Calculated properties

## Y2BiO2 (I4/mmm)
v2-sregTM results
electronic DOS in a window of about ±0.4 eV centered on the Fermi energy: 0.137 states/eV per atom

## CrPt12Pd3 (P4/mmm)
PBEsol results
electronic DOS in a window of about ±0.4 eV centered on the Fermi energy: 1.384 states/eV per atom
degree of spin polarisation around E_F: 13.44 %
G_VRH: 82.10 GPa
E_VRH: 223.4 GPa
elastic modulus C11: 343.9 GPa
elastic modulus C12: 232.5 GPa